| crystal | symmetry | functional | remark | magnetization M [Bohr magnetons per atom] |
|---|---|---|---|---|
| Cu6Al19S32 (copper aluminum sulfide) | P-42m | DFT-r2SCAN | the magnetic order is undecided | 0.02 |
| Ag6Re2O8TeSe | P2_1 | HSEsol | - | 0.00 |
| Sr2CdS3 (strontium cadmium sulfide) | P2/m | r²SCAN+rVV10 | - | 0.00 |
| AcInN2 | Pnma | DFT-r2SCAN | - | 0.00 |
| WMoC | P31m | DFT-r2SCAN | - | 0.00 |
| Cs2AgBiSe3 (cesium silver bismuth selenide) | P2_13 | r²SCAN+rVV10 | - | 0.00 |
| ScW2Mo intermetallic | P3m1 | DFT-r2SCAN | - | 0.00 |
| KP4N7 | Pnma | DFT-r2SCAN | - | 0.00 |
| Ag4TeO4(SO4) | Cc | DFT-r2SCAN | - | 0.00 |
| Hf3Zr3Si3P2Se | Cmcm | DFT-r2SCAN | - | 0.00 |
| Sr11Ta3O18 (strontium tantalum oxide) | P-3 | DFT-r2SCAN | - | 0.00 |
| Co2Ti3O8 (cobalt titanium oxide) | R-3m | r²SCAN+U | - | 0.00 |